Calculated properties

Within LDA, CuMg4P3 (P-6m2, no. 187) (at p = 1 GPa) is found to have a density of electronic states g(E) within roughly 0.2 eV on either side of the Fermi level of 0.284 states/eV per atom.
Within r2SCAN, PtRu2 (P-3m1, no. 164) is found to have a density of electronic states g(E) within roughly 0.2 eV on either side of the Fermi level of 0.978 states/eV per atom and a mean Fermi velocity ⟨vF⟩ of 5.484 10⁵ m/s.
Within r2SCAN, Ti (P6/mmm) (+2% biaxial strain in the (10-10) plane) is found to have a density of electronic states g(E) within roughly 0.2 eV on either side of the Fermi level of 0.831 states/eV per atom, a strain energy per atom of 10.32 meV atom⁻¹ and a mean in-plane stress σ∥ (positive = tensile) of 4.654 GPa.
NbS4Sb (P-6m2, no. 187) was studied in rVV10, where its density of electronic states g(E) within roughly 0.2 eV on either side of the Fermi level equals 0.729 states/eV per atom, its Voigt–Reuss–Hill shear modulus equals 15.90 GPa, its polycrystalline Young's modulus (Hill) equals 42.56 GPa, its elastic tensor component C11 equals 129.2 GPa, its elastic tensor component C12 equals 45.35 GPa and its elastic tensor component C13 equals 16.19 GPa.
Within r2SCAN, CuRh (Cmmm, no. 65) (at p = 12 GPa) is found to have a density of electronic states g(E) within roughly 0.2 eV on either side of the Fermi level of 1.133 states/eV per atom and a mean Fermi velocity ⟨vF⟩ of 3.806 10⁵ m/s.
Within PBEsol, Ta2Nb2CrN5 (C2/m) is found to have a density of electronic states g(E) within roughly 0.2 eV on either side of the Fermi level of 0.408 states/eV per atom, a near-EF spin polarization of 4.00 % and a maximum spin magnetic moment on a single atom of 2.378 Bohr magnetons.
sodium antimonide (Pmm2, no. 25) (at p = 4 GPa) was studied in WC (remark: doubtful), where its density of electronic states g(E) within roughly 0.2 eV on either side of the Fermi level equals 0.197 states/eV per atom and its mean Fermi velocity ⟨vF⟩ equals 7.428 10⁵ m/s.
Within WC, delta-AuSn (-4.5% equibiaxial strain in (11-20), other strain components zero) is found to have a density of electronic states g(E) within roughly 0.2 eV on either side of the Fermi level of 0.311 states/eV per atom, a mean Fermi velocity ⟨vF⟩ of 11.29 10⁵ m/s, a strain energy per atom of 70.34 meV atom⁻¹ and a mean in-plane stress σ∥ (positive = tensile) of -12.60 GPa.
Within AM05, Cr2P4TaW (Amm2, no. 38) is found to have a density of electronic states g(E) within roughly 0.2 eV on either side of the Fermi level of 0.446 states/eV per atom.
Within r2SCAN, Ru2Si (P6_3/mmc, no. 194) (at p = 6 GPa) is found to have a density of electronic states g(E) within roughly 0.2 eV on either side of the Fermi level of 1.237 states/eV per atom.
Within vdW-DF-cx, Al2PCl (P-6m2) is found to have a density of electronic states g(E) within roughly 0.2 eV on either side of the Fermi level of 0.285 states/eV per atom.
WNbS2Te2 (P-6m2) was studied in rev-vdW-DF2, where its density of electronic states g(E) within roughly 0.2 eV on either side of the Fermi level equals 0.776 states/eV per atom.
Within PBEsol+D3, Ca2CuO2Cl2 (I4/mmm) is found to have a density of electronic states g(E) within roughly 0.2 eV on either side of the Fermi level of 0.118 states/eV per atom.
CuSnO2 (P4mm) was studied in WC, where its density of electronic states g(E) within roughly 0.2 eV on either side of the Fermi level equals 0.446 states/eV per atom and its mean Fermi velocity ⟨vF⟩ equals 3.296 10⁵ m/s.
CrN2Nb2W (P4mm, no. 99) was studied in PBEsol, where its density of electronic states g(E) within roughly 0.2 eV on either side of the Fermi level equals 0.316 states/eV per atom.
Within AM05, GePt2Si (P2_1/m, no. 11) ((001) biaxial strain, ε = +0.5%) is found to have a density of electronic states g(E) within roughly 0.2 eV on either side of the Fermi level of 0.247 states/eV per atom, a strain energy per atom of 0.604 meV atom⁻¹ and a mean in-plane stress σ∥ (positive = tensile) of 1.183 GPa.